crystal	space group	system	functional	total spin magnetic moment of the cell [μB]	highest spin moment of any atom [μB]
Al2PAs	R3m	neutral Al-on-As antisite, under +1.2% of biaxial strain in the (0001) plane ({111} on the underlying cubic axes), 28-atom cell	PBE	2	0.208